Calculated properties

At the r2SCAN with HSE06's shift level, a-PbLaTeOx (Pb:La:Te = 44:29:27) (remark: a learned potential made the glass) shows a theoretical E_Tauc of 2.83 eV and an index of refraction (n) for 633 nm light of 2.084. According to r2SCAN+rVV10, a-ZnInAlOx (Zn:In:Al = 54:31:15) (remark: a learned potential made the glass) has a material density of 5.624 g/cm3, a Young modulus of 101 GPa, an average cation coordination number of 4.59, an average bond length d_avg of 2.016 Å and a formation energy relative to the pure elements of -1.89 eV atom⁻¹. According to a learned potential, a-As–Se–S (27 at.% As, 16.1 at.% Se and 56.9 at.% S) has a mass density ρ_m of 3.021 g/cm3, a number density of 35.55 atoms/nm³ and a MCN of 2.268. At the r2SCAN+rVV10 level, amorphous Sn63Ga14W14Si9 oxide (remark: a learned potential made the glass) shows a material density of 6.115 g/cm3, a Young modulus of 102 GPa, an average cation coordination number of 5.40, an average bond length d_avg of 1.984 Å and a formation energy relative to the pure elements of -1.92 eV atom⁻¹. According to a learned potential, a-AlLaTaOx (Al:La:Ta = 50:36:14) has a mass density ρ_m of 5.221 g/cm3, a number density of 72.15 atoms/nm³ and an average cation coordination number of 5.58. At the r2SCAN+rVV10 level, a-HfNbLaZrOx (Hf:Nb:La:Zr = 59:19:12:10) (remark: a learned potential made the glass) shows a material density of 7.794 g/cm3, a Young modulus of 133 GPa, an average cation coordination number of 6.51, an average bond length d_avg of 2.147 Å and a formation energy relative to the pure elements of -3.57 eV atom⁻¹. According to r2SCAN+rVV10, a-Al-La-Si-O-N (cation ratio Al:La:Si = 76:15:9, N/(N+O) = 0.26) (remark: a learned potential made the glass) has a material density of 3.751 g/cm3, a Young modulus of 147 GPa, an average cation coordination number of 4.65, an average bond length d_avg of 1.976 Å and a formation energy relative to the pure elements of -2.75 eV atom⁻¹. According to r2SCAN with HSE06's shift, a-Si-B-Al-O-N (cation ratio Si:B:Al = 49:37:14, N/(N+O) = 0.48) (remark: a learned potential made the glass) has a theoretical E_Tauc of 5.01 eV and an index of refraction (n) for 633 nm light of 1.753. According to r2SCAN+D3, a-Ge–Si–Sb–Se–S (22 at.% Ge, 7 at.% Si, 5 at.% Sb, 13.2 at.% Se and 52.8 at.% S) (remark: a learned potential made the glass) has a theoretical energy gap excluding band tails of 2.16 eV. At the r2SCAN with HSE06's shift level, amorphous niobium gallium oxide (Ga/(Nb+Ga) = 0.23) (remark: a learned potential made the glass) shows a theoretical E_Tauc of 4.38 eV and an index of refraction (n) for 633 nm light of 2.037. At the r2SCAN+rVV10 level, a-Si-Ba-Al-O-N (cation ratio Si:Ba:Al = 76:14:10, N/(N+O) = 0.16) (remark: a learned potential made the glass) shows a material density of 2.986 g/cm3, a Young modulus of 73.9 GPa, an average cation coordination number of 4.44, an average bond length d_avg of 1.928 Å and a formation energy relative to the pure elements of -2.72 eV atom⁻¹. At the DFT (r2SCAN) level, a-TaTiSrOx (Ta:Ti:Sr = 55:32:13) (remark: a learned potential made the glass) shows a zero-frequency dielectric constant of 19.2. According to r2SCAN+rVV10, a-AlCaSiPOx (Al:Ca:Si:P = 31:25:25:19) (remark: a learned potential made the glass) has a material density of 2.745 g/cm3, a Young modulus of 78.3 GPa, an average cation coordination number of 4.72, an average bond length d_avg of 1.922 Å and a formation energy relative to the pure elements of -3.07 eV atom⁻¹. According to r2SCAN with HSE06's shift, a-Si–S (29 at.% Si and 71 at.% S) (remark: a learned potential made the glass; this method failed a lab check: Tauc gap, between like materials) has a theoretical E_Tauc of 3.65 eV. According to DFT (r2SCAN), amorphous Ge36Se36Te28 (remark: a learned potential made the glass) has a zero-frequency dielectric constant of 15.9. According to r2SCAN with HSE06's shift, a-As–Te–Se (29 at.% As, 12 at.% Te and 59 at.% Se) (remark: a learned potential made the glass) has an index of refraction (n) for 1550 nm light of 3.027. At the r2SCAN+rVV10 level, amorphous In50Sn40Ga10 oxide (remark: a learned potential made the glass) shows a material density of 6.655 g/cm3, a Young modulus of 120 GPa, an average cation coordination number of 5.65, an average bond length d_avg of 2.102 Å and a formation energy relative to the pure elements of -1.81 eV atom⁻¹. At the DFT (r2SCAN) level, amorphous Ta64Hf36 oxide (remark: a learned potential made the glass) shows a zero-frequency dielectric constant of 16.3. At the r2SCAN+rVV10 level, a-ZrSiLaTiOx (Zr:Si:La:Ti = 33:31:25:11) (remark: a learned potential made the glass) shows a material density of 4.623 g/cm3, a Young modulus of 88.3 GPa, an average cation coordination number of 5.69, an average bond length d_avg of 2.120 Å and a formation energy relative to the pure elements of -3.44 eV atom⁻¹. At the r2SCAN with HSE06's shift level, a-Ga–Sb–Te–Se (12 at.% Ga, 30 at.% Sb, 25 at.% Te and 33 at.% Se) (remark: a learned potential made the glass; this method failed a lab check: Tauc gap, between like materials) shows a theoretical E_Tauc of 1.00 eV. At the r2SCAN with HSE06's shift level, a-SiC (atomic ratio Si:C = 57:43, density 2.564 g/cm³) (remark: a learned potential made the glass; this method failed a lab check: refractive index) shows an index of refraction (n) for 633 nm light of 3.251. At the r2SCAN+rVV10 level, amorphous Zr78Y22 oxide (remark: a learned potential made the glass) shows a material density of 5.280 g/cm3, a Young modulus of 122 GPa, an average cation coordination number of 6.37, an average bond length d_avg of 2.166 Å and a formation energy relative to the pure elements of -3.70 eV atom⁻¹. According to DFT (r2SCAN), Zr–Al–Si metallic glass (62 at.% Zr, 11 at.% Al and 27 at.% Si) (remark: a learned potential made the glass) has a material density of 5.605 g/cm3, an average coordination number Z of 11.8, an average bond length d_avg of 3.038 Å and a formation energy relative to the pure elements of -0.515 eV atom⁻¹. At the r2SCAN+D3 level, amorphous Ge30Ga8S62 (remark: a learned potential made the glass) shows an energy of formation (E_form) of -0.352 eV atom⁻¹. At the DFT (r2SCAN) level, a-Ga–Ge–Te–S (16 at.% Ga, 18 at.% Ge, 35 at.% Te and 31 at.% S) (remark: a learned potential made the glass) shows a zero-frequency dielectric constant of 17.6. At the r2SCAN with HSE06's shift level, amorphous titanium zirconium oxide (Ti0.6Zr0.4O2) (remark: a learned potential made the glass) shows a theoretical E_Tauc of 4.12 eV and an index of refraction (n) for 633 nm light of 2.338. At the r2SCAN with HSE06's shift level, a-Ge–Se (13 at.% Ge and 87 at.% Se) (remark: a learned potential made the glass; this method failed a lab check: Tauc gap, between like materials) shows a theoretical E_Tauc of 1.70 eV. At the r2SCAN with HSE06's shift level, amorphous Ge45Se36Te19 (remark: a learned potential made the glass; this method failed a lab check: Tauc gap, between like materials) shows a theoretical E_Tauc of 0.837 eV. At the r2SCAN+rVV10 level, amorphous In82Ga10Ge8 oxide (remark: a learned potential made the glass) shows a material density of 6.578 g/cm3, a Young modulus of 106 GPa, an average cation coordination number of 5.45, an average bond length d_avg of 2.115 Å and a formation energy relative to the pure elements of -1.80 eV atom⁻¹. At the DFT (r2SCAN) level, amorphous Ge45As16Se39 (remark: a learned potential made the glass) shows a zero-frequency dielectric constant of 19.5. According to DFT (r2SCAN), a-Si-Y-O-N (cation ratio Si:Y = 61:39, N/(N+O) = 0.17) (remark: a learned potential made the glass) has a zero-frequency dielectric constant of 10.4. At the r2SCAN+rVV10 level, a-Ge–Si–Te–Se (16 at.% Ge, 45 at.% Si, 20 at.% Te and 19 at.% Se) (remark: a learned potential made the glass) shows a material density of 3.968 g/cm3, a Young modulus of 44.1 GPa, an average coordination number Z of 3.22, an average bond length d_avg of 2.430 Å and a formation energy relative to the pure elements of -0.00262 eV atom⁻¹.